Simulation summary

AlMe3 adsorbed on amorphous InGaZnO4 with 6.9 OH per nm², non-dissociative adsorption, θ = 0.86 nm⁻²
functional: HSE06-D3//r²SCAN+rVV10
remark: not checked against measurements; one small patch, and a learned potential made the glass; the surface is metastable, as it has a lower form; at best metastable, as a reacted form is lower in r2SCAN+rVV10
adsorption energy with respect to half a free trimethylaluminum dimer: -1.34 eV

atomic Si on the stepped Ir(211) surface, silicon coverage of 1.4 nm⁻², most stable position
functional: BEEF-vdW on rescaled rev-vdW-DF2 geometries
remark: the same calculation in rev-vdW-DF2 missed its lab check on pure metals
adsorption energy (Si taken from solid Si, negative if exothermic): -2.04 eV

atomic N on the Al/Ir-terminated IrAl(110) surface, 2.0 N atoms/nm², most stable site
functional: r²SCAN+rVV10 on rescaled rev-vdW-DF2 geometries
remark: the same calculation in rev-vdW-DF2 missed its lab check on pure metals
adsorption energy for NH3(g) + * → N* + 3/2 H2(g) (negative if exothermic): 1.17 eV

atomic oxygen on Al(111), oxygen coverage of 2.0 nm⁻², most stable position
functional: RPBE on rescaled rev-vdW-DF2 geometries
remark: the same calculation in rev-vdW-DF2 missed its lab check on pure metals
energy change on adsorbing one oxygen atom from gaseous H2O, leaving H2 in the gas phase (negative if energy is released): -1.58 eV

(2×2) reconstruction of clean GaAs(111)A, reaction As2(g) → As2* (adsorption of a growth species), surface cell area 1.66 nm²
functional: RPBE//r²SCAN+rVV10
remark: not checked against measurements; includes a rearrangement of the surface
adsorption energy E_ads (negative if bound): -0.31 eV

H-passivated InP(001) 2×2 surface, reaction InCH3(g) → InCH3* (adsorption of a growth species), one H on each dimer, 1.39 nm² cell
functional: HSE06-D3(BJ)//r²SCAN+rVV10
remark: not checked against measurements
adsorption energy (negative if bound): -0.95 eV

AlCl3 adsorbed on bare β-Si3N4(0001), coverage 0.67 per nm², intact
functional: HSE06-D3//r²SCAN+rVV10
remark: not checked against measurements; the surface is metastable, as it has a lower form; at best metastable, as a reacted form is lower in r2SCAN+rVV10
adsorption energy relative to ½ Al2Cl6: -3.79 eV

H-terminated AlN(0001)-(2×2) with N adatoms, reaction GaCH3(g) → GaCH3* (adsorption of a growth species), surface cell area 1.00 nm²
functional: RPBE//r²SCAN+rVV10
remark: not checked against measurements; includes a rearrangement of the surface; other bonds change too
adsorption energy E_ads (negative if bound): -1.16 eV

clean Ge(001)-2x1, reaction Sb2(g) → Sb2* (adsorption of a growth species), surface cell area 2.56 nm²
functional: RPBE//r²SCAN+rVV10
remark: not checked against measurements
adsorption energy E_ads (negative if bound): -2.29 eV

AlMe2Cl adsorbed on bare TiC(100), coverage 0.82 per nm², intact
functional: rev-vdW-DF2
remark: the same calculation in r2SCAN+rVV10 missed its lab check
ΔE_ads relative to ½ [Al(CH3)2Cl]2(g): -1.21 eV

AlCl3 adsorbed on TiN(111), with a full layer of F in the places of the next N, coverage 1.08 per nm², intact
functional: vdW-DF2
remark: not checked against measurements; an idealized termination; at best metastable, as a reacted form is lower in r2SCAN+rVV10
adsorption energy relative to ½ Al2Cl6: -0.13 eV

Cl adsorbed on Si-terminated CoSi2(111), chlorine coverage of 2.0 nm⁻², most stable position
functional: r²SCAN+rVV10 on rescaled rev-vdW-DF2 geometries
remark: the same calculation in rev-vdW-DF2 missed its lab check on pure metals; the thin clean slab is slightly more stable with its upper planes slid
adsorption energy (Cl taken from gaseous HCl minus ½ H2, negative if exothermic): -1.00 eV